First-principles data

## CoOs3Ga (Cm)
PBEsol+SOC results
electronic DOS in a window of about ±0.4 eV centered on the Fermi energy: 1.014 states/eV per atom
formation energy referenced to the I4/m phases of Os₄Ga and Co₄Ga: -5.864 meV atom⁻¹

## Cd₂MgCl₆ (C2/m), 2D form, 2-layer slab
HSE06+D3 results
theoretical direct band gap: 5.454 eV

## CoNiGe (Pmc21), (110) surface, 10.0 Å film
DFT (PBEsol) results
surface energy γ: 2.2 J/m²

## CoTi (Pnma), (010) slab, d_slab = 8.1 Å
r2SCAN meta-GGA results
average nearest-neighbor distance: 2.332 angstrom
geometric slab thickness excluding atomic radii: 6.130 angstrom
minimum interatomic distance: 2.305 angstrom

## RuOsP₄ (P2/m), (110) slab, d_slab = 12.6 Å
HSEsol+SOC results
remark: doubtful
work function: 5.0 eV

## Ga7P2As3Sb2 (P1), neutral Sb vacancy (site 1 of 2), 28-atom cell, from the pure elements
DFT (PBEsol) results
defect formation energy: 2.5 eV

## Ti3Ir2Ge3 (P-62m), Al substituting for Ge, 1 in 9
BLYP results
remark: doubtful: it includes the strain energy of another functional's geometry
substitution energy: -0.6 eV

## Sn₃Ca₄GeN₈ (R3̄m), indium at the tin position, 1 out of 6
PET-OMat-S (machine-learned potential) results
substitution energy: 0.9 eV

## fergusonite lanthanum niobate, (110) slab, d_slab = 14.6 Å
r2SCAN meta-GGA results
surface energy γ: 1.1 J/m²

## AlBNP (Pmc21), Ga substituting for B, 1 in 8
DFT-LDA results
remark: doubtful: it includes the strain energy of another functional's geometry
substitution energy: 0.5 eV

## InYSe₂ (R3m), (112̄0) slab, d_slab = 4.0 Å
r²SCAN+SOC results
EA: 3.1 eV

## Hf4GeC2Bi (P-6m2), (11-20) surface, 6.7 Å film
AM05 results
remark: doubtful: it includes the strain energy of another functional's geometry
surface energy γ: 2.1 J/m²

## NiCu₄Pt₂Rh (I4/mmm)
HISS results
theoretical band gap: 0.0 eV

## AlCu₃Pt (R3m), neutral platinum vacancy, supercell of 35 atoms
r2SCAN meta-GGA results
electronic DOS in a window of about ±0.4 eV centered on the Fermi energy: 0.384 states/eV per atom

## YGaGe (P3m1), neutral Y vacancy, 24-atom cell
LAK results
electronic DOS in a window of about ±0.4 eV centered on the Fermi energy: 0.262 states/eV per atom

## Ta2Fe3Ga (P63/mmc)
PBEsol+DMFT results
long-time d-shell moment in the paramagnet (maximum over sites): 1.055 μB
maximum equal-time d-shell moment: 2.023 μB

## Al₂Se₅ (C2/m)
HSE06+D3 results
remark: doubtful
reciprocal of the direction-averaged inverse hole effective mass: 0.843 m₀

## Ti2C (I41/amd), Na substituting for Ti, 1 in 16
rev-vdW-DF2 results
remark: doubtful: it includes the strain energy of another functional's geometry
substitution energy: 3.9 eV

## Ca2S (R-3m), neutral Ca vacancy (3-fold site), 24-atom cell, Ca-rich
PET-MAD-S 1.6 (machine-learned potential) results
defect formation energy: 1.7 eV

## stannite Cu2HgGeTe4 (I-42m), (100) surface, 9.2 Å film
HSE06 hybrid DFT results
theoretical direct band gap: 0.539 eV

## CuPdCa₂P₂ (P6̄m2), zirconium at the calcium position, 1 out of 18
r²SCAN+SOC results
remark: doubtful
electronic DOS in a window of about ±0.4 eV centered on the Fermi energy: 0.239 states/eV per atom

## uranium nitride chloride (UNCl) (P4/nmm), (100) slab, d_slab = 3.8 Å
HSE06 hybrid DFT results
net spin moment: 0.7 μB per atom

## Ti5V3Al2N6 (P3m1), Mn substituting for V (site 1 of 3), 16.7% Mn
TASK results
remark: doubtful: the cells may be in different spin or electronic states, so their differences needn't come from the stated change
electronic DOS in a window of about ±0.4 eV centered on the Fermi energy: 0.430 states/eV per atom

## CoFeNb₁₀ (I4/mmm)
r2SCAN meta-GGA results
ρ_calc: 8.556 g/cm³
average nearest-neighbor distance: 2.780 angstrom
cell length a: 4.595 angstrom
lattice constant c: 19.19 angstrom
mean Fe–neighbor distance (8 nearest neighbors): 2.733 angstrom
mean Co–neighbor distance (8 nearest neighbors): 2.733 angstrom

## TiWC₂ (Pmm2), neutral titanium on the tungsten site, relative to the pure elements, supercell of 32 atoms
HSE06 hybrid DFT results
remark: doubtful: it includes the strain energy of another functional's geometry
defect formation energy: -0.5 eV

## PbSn3Te4 (Cmmm), In substituting for Sn (site 1 of 2), 1 in 12
mBEEF results
theoretical ε(lowest unoccupied) − ε(highest occupied): 0.000 eV

## zirconium(IV) sulfide (ZrS₂) (R3̄m), 2D form, 3-layer slab
MS2 results
theoretical direct band gap: 1.992 eV

## SrTiO3 (P21/m)
HSE12 results
theoretical band gap: 6.3 eV
experiment: SrTiO3 (Pm-3m): band gap = 3.2 eV (bulk)

## Ru2NiCu (P4/mmm)
optB88-vdW results
electronic DOS in a window of about ±0.4 eV centered on the Fermi energy: 1.241 states/eV per atom

## AlCsTe₂ (I4/mcm), (100) slab, d_slab = 13.5 Å
vdW-DF3-opt2 results
EA: 3.3 eV

## Zn₂Hf₃Y₂ (R3m), indium at the zinc position (next to 4 Hf, 4 Y and 3 Zn), 1 out of 8
HSE06 hybrid DFT results
remark: doubtful: it includes the strain energy of another functional's geometry
substitution energy: -0.1 eV

## SnSi₂ (P2/m), neutral silicon vacancy (site 1 of 4), supercell of 24 atoms, under tin-rich conditions
DFT-LDA results
remark: doubtful: it includes the strain energy of another functional's geometry
defect formation energy: 1.8 eV